Calculated properties

Lu₂NS(101̄3) surface (P6₃/mmc)
functional: r2SCAN meta-GGA
surface energy: 1.31 J m-2

AsRhSb (P2₁/c)
functional: r²SCAN+rVV10
formation energy: -0.57 eV per atom

B2 AgMg (Pm3̄m)
functional: r2SCAN meta-GGA
intrinsic (phonon-limited) resistivity along the easy transport direction at 300 K: 3.73 μΩ·cm

CaInSc (P6₃/mmc)
functional: r2SCAN meta-GGA
elastic shear modulus: 37 GPa
Young's modulus: 88 GPa

Ag6Pb3ZnFe2S12 (I-4)
functional: r2SCAN meta-GGA
cell volume per atom: 23.9 Å^3/atom

BeO₂Zn (I4̄2d), temperature: 300, bands: hse06, carriers: electrons, doping: 19
functional: perturbation theory (r²SCAN)
high-frequency dielectric constant used as input to AMSET: 3.6

Cd₄S₃Se (Pmn2₁)
functional: r2SCAN meta-GGA
cell volume per atom: 26.2 Å^3/atom

BiCaO₆SrY (P1̄), wavelength: 589
functional: HSE06 with independent particles, at long wavelengths
independent-particle refractive index n(λ → ∞) from the HSE06 band structure: 1.94
Δn(ω→0) (IPA on HSE06 bands): 0.019

AgGaS₃Zn (Cm)
functional: HSE06 hybrid DFT
lattice thermal conductivity κa at 300 K (Boltzmann transport, HSE06 hybrid functional): 3.44 W/mK
lattice thermal conductivity κb at 300 K from HSE06 BTE calculations: 4.42 W/mK
phonon thermal conductivity along c at 300 K from Boltzmann transport calculations with the HSE06 hybrid functional: 3.50 W/mK
κ-weighted median phonon MFP (HSE06, BTE, 300 K): 170.5 nm
Tr(κL)/3 of the isotope-pure crystal at 300 K from the phonon Boltzmann equation with HSE06: 3.89 W/mK
relative contribution of four-phonon processes to the scattering of heat-carrying modes at 300 K, from the Boltzmann transport equation with HSE06: 25.1 %

Cr₃V₂W (Cmmm)
functional: r2SCAN meta-GGA
K0: 133 GPa

Na₇O₆Sb (R3)
functional: r²SCANh
magnetic moment per atom: 0.00 μ_B/atom

BaS₈Zr₄ (R3̄m)
functional: r2SCAN meta-GGA
transparency bandwidth above the lowest plasmon energy: 0.93 eV
bandwidth of hyperbolic dispersion: 0.95 eV
C* value in CIELAB colour space: 15
CIELAB lightness: 55
a* (redness/greenness): -4
colour coordinate b*: -14

CdGaSbS (R3m)
functional: HSE06 hybrid DFT
theoretical Eg: 0.91 eV

Cu5In (P-62m), (21-30) surface
functional: r2SCAN meta-GGA
surface energy: 1.34 J m-2

GeO₈Ti₃ (P2/m), temperature: 300, grain: 20
functional: r2SCAN meta-GGA
κL along c at 300 K (r2SCAN-BTE): 4.83 W/mK

Co₆DyFe₅Ti (Imm2)
functional: r2SCAN meta-GGA
ρ: 8.38 g cm⁻³
signed distance to the hull of all other phases (positive above): 124 meV atom⁻¹
N(EF): 0.76 per eV per atom